Calculated properties

crystal  symmetry  case  functional  remark  result
1T-HfS2  P-3m1  electrons  PBEsol on HSE06 bands  The power factor isn't converged with the carriers' mesh of wavevectors  conductivity effective mass along a at 300 K 0.47 m₀; transport effective mass in the c direction at 300 K 2.9 m₀
wurtzite-derived BeSiN₂  -  free carriers (electrons)  PBEsol on HSE06 bands  -  conductivity effective mass along a at 300 K 0.56 m₀; transport effective mass along the b axis at 300 K 0.57 m₀; transport effective mass in the c direction at 300 K 0.35 m₀
orthorhombic GeS  Pnma  electrons  PBEsol on HSE06 bands + spin-orbit coupling  -  conductivity effective mass along a at 300 K 0.45 m₀; transport effective mass along the b axis at 300 K 0.58 m₀; transport effective mass in the c direction at 300 K 0.40 m₀
cristobalite-like GeSe₂  I-42d, no. 122  p-type carriers  PBEsol on HSE06 bands + spin-orbit coupling  -  conductivity effective mass along a at 300 K 0.90 m₀; transport effective mass in the c direction at 300 K 0.44 m₀